WC in P-6m2, free-standing 0.71 nm thick (0001) film, 5 atomic layers, W-terminated on both sides, ordered H adlayer of 6.8 atoms/nm² on the top surface / DFT (r2SCAN) / height of H above the film's highest atom: 0.98 Å / shortest distance from adsorbed H to W: 1.96 Å